DFT results

With HSE06, we obtain for Ti4AuC2As [P-6m2, No. 187] (remark: doubtful: it includes the strain energy of another functional's geometry) a formation energy of -0.88 eV per atom.
With r²SCAN+D3(BJ), we obtain for NbSn2S6 [C2/m, No. 12] a formation energy of -0.76 eV per atom.